Calculated properties

We ran r2SCAN on MgPt2 in C2/m, #12 and found that its mean atoms-in-molecules (AIM) charge on Mg is 1.64 e and its mean atoms-in-molecules (AIM) charge on Pt is -0.82 e.